Computed values

Ca$_{2}$CdS$_{2}$Se$_{2}$Zn [Pm, #6], (2,2) superlattice by PET-MAD-S 1.6+D3(BJ) (machine-learned potential) => bulk modulus K 47 GPa